DFT (r2SCAN) run on heavily doped InSb (F-43m) with 1.56% substitution of In by Ge ([Ge] = 2.3×10²⁰ cm⁻³), periodic array of neutral dopants, at the undoped r2SCAN+rVV10 lattice, site symmetry -43m (remark: not checked against measurements) finished: mean NN distance d_NN of Ge = 2.731 angstrom, off-centre displacement of germanium = 0.00 angstrom, mean nearest-neighbour distance at the substitution site in the pristine host = 2.824 angstrom